r2SCAN meta-GGA gives TiMoGeC3 (#156) (-0.8% biaxial strain in the (0001) plane) (remark: without LO-TO splitting) an ω_max(Γ) of 778 cm-1.

GGA-PBEsol gives ZrRhAl2 (#123) (remark: without LO-TO splitting) an ω_max(Γ) of 349 cm-1.